DFT results

BaCa in P4/nmm, (001) surface, 9.0 Å film | hybrid DFT (HSE06) (remark: doubtful: it includes the strain energy of another functional's geometry) | surface energy γ 0.29 J/m²